orthorhombic La₂RuFeSi₄(010) (space group Amm2), 10.5 Å film | HSE | magnetic moment per atom: 0.2 μB/atom